Calculations on In2Zn4As3I5 [Pmm2] with DFT (r2SCAN) yield a hole effective mass in the lightest direction of 0.09 m_e, a m*_DOS,h of 0.68 m_e, an energy separation between the highest and second-highest valence bands at the VBM k-point of 0.73 eV, a minimum splitting between the top two valence bands near the VBM of 0.65 eV and a splitting between the spin-up and spin-down valence band maxima of 0.00 eV.